DD-PBE0 on HSE06 geometries gives a pair made of a vanadium-for-Si substitution and a S-for-C substitution in 4H-SiC (4H polytype, charge +2, spin 1/2, on the quasi-cubic site of C and the quasi-cubic site of Si, about Cs symmetry, nucleus: C with 3 Si at 1.87 to 1.92 Å and 1 V at 1.88 Å, 1.88 Å from the atom with the most spin) an isotropic ¹³C hyperfine coupling a of -15.1 MHz, an axial ¹³C hyperfine coupling b (A∥ = a + 2b) of -1.96 MHz and a net spin on the atom (in its Voronoi cell) of -0.043 electrons.
PBEsol on HSE06 geometries predicts that the (V(C)–Sn(C)) defect complex in diamond (C) (charge -1, spin 1/2, about C2h symmetry, nucleus: C with 4 C at 1.51 to 1.55 Å, 1.51 Å from the atom with the most spin, mean of 4 alike) (remark: not a gapped ground state in this method) has an isotropic ¹³C hyperfine coupling a of -4.51 MHz, an axial ¹³C hyperfine coupling b (A∥ = a + 2b) of 0.49 MHz and a net spin on the atom (in its Voronoi cell) of 0.001 electrons.